First-principles data

At the r²SCAN level, RuLa3N (No. 62) shows a 450 nm reflectance of 47 %, a 550 nm reflectance of 47 %, a 633 nm reflectance of 49 % and a 650 nm reflectance of 49 %.
At the r²SCAN level, Ba2SrSn2 (P4/mbm) shows an average Bader charge of Ba of 1.14 e, an average Bader charge of Sr of 1.06 e and an average Bader charge of Sn of -1.59 e.
At the r²SCAN level, Ga6IrCa (No. 123) shows a g(EF) of 0.30 per eV per atom.
At the r²SCAN level, RuLaBN (No. 129) shows a number of electrons in occupied 2p states per B atom of 2.0, a centre of gravity of the occupied B 2p states with respect to the Fermi energy of -4.20 eV, a number of electrons in occupied 2p states per N atom of 3.9 and a centre of gravity of the occupied N 2p states with respect to the Fermi energy of -3.79 eV.
According to r²SCAN+U, CrIn2PbF8 (No. 2) has a chromium electric field gradient (Vzz) of -0.81 ×10²¹ V/m², a Cr-site field-gradient asymmetry parameter of 0.82, a Cr quadrupolar coupling magnitude of 2.92 MHz and a highest pure quadrupole resonance frequency of chromium of 1.62 MHz.
At the r²SCAN+rVV10 level, Bi3Ag4Ba2Sb (No. 115) shows a g(EF) of 0.34 per eV per atom.
At the r²SCAN level, Zn3Cr4V2C3 (No. 15) shows a V/N of 11.5 A^3/atom.
At the r²SCAN level, Mg4NiAg (P4/mmm) shows a CIELAB lightness of 86, a redness (a*) of 0.00, a b* (CIELAB color) of -4 and a CIELAB chroma C* of 4.
According to r²SCAN, Ca2Rh4CuSb3 (P-4m2) has a number of electrons in occupied 4d states per Rh atom of 8.6, a centre of gravity of the occupied Rh 4d states with respect to the Fermi energy of -2.59 eV, a number of electrons in occupied 3d states per Cu atom of 9.8, a centre of gravity of the occupied Cu 3d states with respect to the Fermi energy of -2.57 eV, a number of electrons in occupied 5s states per Sb atom of 1.6 and a centre of gravity of the occupied Sb 5s states with respect to the Fermi energy of -10.34 eV.
According to r²SCAN+rVV10, IrIn6Cl10 (No. 2) has a calculated fundamental gap including spin–orbit effects of 0.00 eV.
According to r²SCAN, CaFe3Al9 (C2/m) has a V/N of 15.2 A^3/atom.
At the r²SCAN level, Co3La2 (No. 64) shows a stiffness matrix element C11 of 117 GPa, a stiffness matrix element C12 of 36.7 GPa, a stiffness matrix element C13 of 50.3 GPa, a stiffness matrix element C22 of 90.4 GPa, a stiffness matrix element C23 of 46.1 GPa and a stiffness matrix element C33 of 105 GPa.
According to r²SCAN+U, MoZnLa2O6 (No. 2) has a number of electrons in occupied 5d states per La atom of 1.2, a band center ε_5d − E_VBM of occupied La states of -4.02 eV, a number of electrons in occupied 4f states per La atom of 0.2, a band center ε_4f − E_VBM of occupied La states of -3.10 eV, a number of electrons in occupied 3d states per Zn atom of 9.9 and a band center ε_3d − E_VBM of occupied Zn states of -5.49 eV.
According to r²SCAN+rVV10, Zn2O2F4 (No. 8) has a first-neighbor distance r(O–O) of 1.20 Å and a minimum zinc–fluorine bond distance d_min of 2.04 Å.
At the r²SCAN level, Ga4Ir2Sc3 (No. 12) shows a minimum iridium–gallium bond distance d_min of 2.51 Å and a minimum scandium–gallium bond distance d_min of 2.82 Å.
According to r²SCAN, GaLa2Si2 (No. 71) has a first-neighbor distance r(Si–Si) of 2.40 Å, a minimum gallium–silicon bond distance d_min of 2.78 Å and a minimum lanthanum–silicon bond distance d_min of 3.16 Å.